Ag2Cu3Sc [No. 160] by DFT-r2SCAN (remark: doubtful: the cell and its end members may not have kept one structure) => mixing energy relative to ScCu5 and ScAg5 in the F-43m structure -17.45 meV/atom